1. methylated amorphous SiO₂ as a model for SiOCH, with 2.8 Si–CH₃ nm⁻² and 1.4 OH nm⁻², inhibitor layer of acetic acid (bound by AcOH + OH* → C2H3O2* + H2O), A = 1.45 nm² per cell: rev-vdW-DF2//r2SCAN+rVV10 (remark: r2SCAN+rVV10 missed its lab check on layers' densities and losses; another form might fill its gaps; one patch of a glass that a learned potential made; the slab may have a lower form) reaction energy per added molecule (from 0 to 0.7 per nm²) 0.06 eV, reaction energy per added molecule (from 0.7 to 1.4 per nm²) 0.79 eV
2. clean Mo(110), inhibitor layer of benzenethiol (bound by PhSH → C6H5* + S* + ½ H2), A = 1.54 nm² per cell: r2SCAN+rVV10 (remark: this method missed its lab check on layers' densities and losses; the first product reacted further; this form may be reached only by further steps) reaction energy per added molecule (from 0 to 0.7 per nm²) -5.83 eV, reaction energy per added molecule (from 0.7 to 1.3 per nm²) -5.90 eV, reaction energy per added molecule (from 1.3 to 2 per nm²) -4.64 eV, reaction energy per added molecule (from 2 to 2.6 per nm²) -3.21 eV
3. clean W(110), inhibitor layer of imidazole (bound by imidazole → C3H3N2* + ½ H2), A = 1.48 nm² per cell: r2SCAN+rVV10 (remark: this method missed its lab check on layers' densities and losses) reaction energy per added molecule (from 0 to 0.7 per nm²) -2.39 eV, reaction energy per added molecule (from 0.7 to 1.3 per nm²) -2.37 eV, reaction energy per added molecule (from 1.3 to 2 per nm²) -2.32 eV, reaction energy per added molecule (from 2 to 2.7 per nm²) -2.29 eV, reaction energy per added molecule (from 2.7 to 3.4 per nm²) -1.92 eV, reaction energy per added molecule (from 3.4 to 4 per nm²) -1.75 eV
4. clean Ru(0001), ordered monolayer of the thiol C4H10S (R-SH → RS* + ½ H2, R = butyl): BEEF-vdW on rev-vdW-DF2 geometries (remark: not checked against measurements; a small difference, which magnifies errors) reaction energy per added molecule (on going from 3.97 to 4.54 per nm², negative if favourable) -1.7 eV, reaction energy per added molecule (on going from 4.54 to 5.29 per nm², negative if favourable) -2.5 eV